DFT-r2SCAN gives a (102)-oriented surface of Ta4GaSi (P4/mcc) a surface formation energy of 2.78 J/m².

DFT-r2SCAN gives the (100) surface of BiInO3 (Pna21) a surface formation energy of 0.92 J/m².

DFT-r2SCAN gives a (10-11)-oriented surface of Ra12CaAu7 (R-3) a surface formation energy of 0.34 J/m².

DFT-r2SCAN predicts that a (11-20)-oriented surface of Zr6CoAs2 (P-62m) (NSP calculation) has a surface formation energy of 1.65 J/m².

r²SCAN+U predicts that a (11-20)-oriented surface of trimanganese tellurate (Mn3TeO6) (R-3) (remark: perhaps lowered by a distortion) has a surface formation energy of 0.97 J/m².

DFT-r2SCAN predicts that a (101)-oriented surface of Rh4GeAs3 (Pm) has a surface formation energy of 1.21 J/m².

DFT-r2SCAN predicts that a (151)-oriented surface of YAu4Si2 (Cmmm) has a surface formation energy of 0.99 J/m².

r²SCAN+rVV10 gives a (20-1)-oriented surface of In31TcTe16Se32 (Cm) a surface formation energy of 0.48 J/m².

DFT-r2SCAN predicts that the (110) surface of Ca23GaSn4O32 (Cm) has a surface formation energy of 0.74 J/m².

DFT-r2SCAN gives the (211) surface of ReTeSe (F-43m) (remark: may be polar) a surface formation energy of 0.80 J/m².

DFT-r2SCAN gives the (120) surface of ZnAl2GeN4 (Pmn21) a surface formation energy of 2.12 J/m².

DFT-r2SCAN gives a (010)-oriented surface of SrWN3 (C2/m) a surface formation energy of 1.00 J/m².